Computed values

Al2Au2Ni2TaZr (space group P3m1, No. 156) was studied in DFT-LDA, where its calculated energy band gap equals 0.00 eV.
Bi2MgO6 (space group Cmmm, No. 65) was studied in HSE06 hybrid DFT (remark: doubtful: it includes the strain energy of another functional's geometry), where its total-energy difference E − E(ordered P42/mnm) equals 57.63 meV per atom.
Cd4Mg2SSe4Te (space group Cm, No. 8) was studied in PET-OMat-S (machine-learned potential), where its lowest ω_opt(Γ) (< 0 if imaginary) equals 37.91 1/cm.
Within OFR2, Mn2Ni5Sb (space group I4/mmm, No. 139) is found to have a calculated energy band gap of 0.00 eV.
Within MS-B86bl, Fe3Nb (space group Pm-3m, No. 221) is found to have an atomic volume of 12.2 A^3/atom.
ordered CrSb0.25P1.75 (space group P1, No. 1) (pressurized to 10 GPa) was studied in r2SCAN meta-GGA, where its maximum first-shell Sb–neighbour separation r_max equals 2.646 Å and its volume change equals -5.400 %.
PuSn3 (space group Pm-3m, No. 221) was studied in MACE-MPA-0 (machine-learned potential) (remark: not the ground state), where its formation energy per atom equals -0.42 eV atom⁻¹.
Within r2SCAN meta-GGA, a sheet of INZr is found to have an average in-plane Young's modulus of the sheet of 154.3 N/m.
Within PET-MAD-S 1.6 (machine-learned potential), SSeTeZn3 (space group Imm2, No. 44) (under uniaxial strain of +3% in the [010] direction) is found to have an atomic volume of 23.7 A^3/atom.
Within r2SCAN meta-GGA, Pt2SnSr5 (space group I4/mcm, No. 140) is found to have a formation energy per atom of -0.79 eV atom⁻¹.
ordered Hf0.5Zr0.5GeO4 (space group Cm, No. 8) was studied in SevenNet-0 (machine-learned potential), where its B0 equals 135 GPa.
Within optB86b-vdW, GaNi3 (space group I4/mmm, No. 139) (under uniaxial strain of +1.5% in the [110] direction) is found to have a mean Fermi speed of 1.877 10⁵ m/s.